First-principles data

r²SCAN run on Cs2MnGaH6 (P-3m1) finished: hole mass (in the ab plane) = 8.4 m_e, hole mass (along c) = 3.9 m_e
r²SCAN run on CsIn(SO4)2 (P-3) finished: hole mass (in the ab plane) = 6.0 m_e, hole mass (along c) = 3.4 m_e
r²SCAN+rVV10 run on TlAuUSe3 (Cmcm) finished: hole mass (along a) = 1.4 m_e, hole mass (along b) = 3.3 m_e, hole mass (along c) = 6.0 m_e
r²SCAN run on Ba2SnO2Se2 (I4/mmm) finished: hole mass (in the ab plane) = 0.63 m_e, hole mass (along c) = 4.2 m_e
r²SCAN+U run on Ba3MnO5 (I4/mcm) finished: hole mass (in the ab plane) = 5.0 m_e, hole mass (along c) = 1.5 m_e
r²SCAN+U run on CsVMo2O8 (P-3m1) finished: hole mass (in the ab plane) = 3.9 m_e
r²SCAN+rVV10 run on Cs2(N3)I (P4/mbm) finished: hole mass (in the ab plane) = 3.5 m_e, hole mass (along c) = 19 m_e
r²SCAN+rVV10 run on Ga3Cl7 (Pna21) finished: hole mass (along a) = 2.7 m_e, hole mass (along b) = 3.3 m_e, hole mass (along c) = 3.3 m_e
r²SCAN+U+rVV10 run on (H3O)FeMo2O8·2H2O (P1) finished: hole mass (at 23° from [11−1]) = 9.8 m_e, hole mass (at 11° from [101]) = 13 m_e, hole mass (at 28° from [011]) = 28 m_e
r²SCAN+rVV10 run on Ca3BiSb (Pmmn) finished: hole mass (along b) = 0.15 m_e, hole mass (along c) = 0.74 m_e, hole mass (along a) = 1.3 m_e
r²SCAN run on BiAl(BO3)2 (C2) finished: hole mass (along a) = 1.7 m_e, hole mass (along b) = 2.4 m_e, hole mass (normal to the ab plane) = 11 m_e
r²SCAN run on Os2AsP3 (Pm) finished: hole mass (at 5° from a) = 0.84 m_e, hole mass (along b) = 1.1 m_e, hole mass (at 5° from the normal to the ab plane) = 1.7 m_e
r²SCAN+U run on Li2W(PO4)2 (P21/c) finished: hole mass (at 14° from [10−1]) = 2.9 m_e, hole mass (along b) = 7.3 m_e, hole mass (at 21° from [101]) = 8.9 m_e
r²SCAN+rVV10 run on Sr2CuO2ICl (I4mm) finished: hole mass (in the ab plane) = 0.40 m_e
r²SCAN+rVV10 run on TbErI6 (C2) finished: hole mass (at 13° from the normal to the ab plane) = 0.65 m_e, hole mass (at 13° from a) = 1.8 m_e, hole mass (along b) = 3.9 m_e
r²SCAN run on Li3Er2BiS6 (C2/m) finished: hole mass (along a) = 0.66 m_e, hole mass (along b) = 1.2 m_e, hole mass (normal to the ab plane) = 1.8 m_e